* monoclinic CuF5Y [C2/c, no. 15]: DFT-r2SCAN nearest neighbours (Cu–F) 1.87 Å, nearest neighbours (Y–F) 2.16 Å
* trigonal Cr2PSe6 [P-31m, no. 162]: r²SCAN+rVV10 nearest neighbours (P–Se) 2.43 Å, nearest neighbours (Cr–Se) 2.50 Å
* C7H8MnN4O3 [P-1]: r²SCAN+rVV10 nearest neighbours (Mn–O) 2.05 Å, nearest neighbours (Mn–N) 2.17 Å
* tetragonal MnNbZr [I4mm, no. 107]: DFT-r2SCAN nearest neighbours (Nb–Mn) 2.66 Å, nearest neighbours (Zr–Nb) 3.00 Å
* tetragonal CoHf2Ni [P4/mmm, no. 123]: DFT-r2SCAN nearest neighbours (Hf–Co) 2.74 Å, nearest neighbours (Hf–Ni) 2.74 Å
* monoclinic HgK2S4Si [C2, no. 5]: r²SCAN+rVV10 nearest neighbours (Si–S) 2.10 Å, nearest neighbours (Hg–S) 2.38 Å, nearest neighbours (K–S) 3.01 Å
* monoclinic CaF6Ti [C2/m, no. 12]: DFT-r2SCAN nearest neighbours (Ti–F) 1.87 Å, nearest neighbours (Ca–F) 2.25 Å
* tetragonal CdGe2LaMg [I-4m2, no. 119]: DFT-r2SCAN nearest neighbours (Ge–Ge) 2.56 Å, nearest neighbours (Cd–Ge) 2.77 Å, nearest neighbours (Mg–Ge) 2.77 Å, nearest neighbours (La–Ge) 3.32 Å
* orthorhombic Cu5InY12 [Immm, no. 71]: DFT-r2SCAN nearest neighbours (Cu–Cu) 2.44 Å, nearest neighbours (Y–Cu) 2.77 Å, nearest neighbours (Y–In) 3.36 Å
* hexagonal Al3CrGe2La3 [P-62m, no. 189]: DFT-r2SCAN nearest neighbours (Cr–Al) 2.80 Å, nearest neighbours (Al–Ge) 2.88 Å, nearest neighbours (La–Cr) 2.97 Å
* monoclinic AuBa2Bi2 [C2/m, no. 12]: r²SCAN+rVV10 nearest neighbours (Au–Bi) 2.81 Å, nearest neighbours (Ba–Bi) 3.52 Å
* Li14Tc2N9 [P-3]: DFT-r2SCAN nearest neighbours (Tc–N) 1.81 Å, nearest neighbours (Li–N) 1.98 Å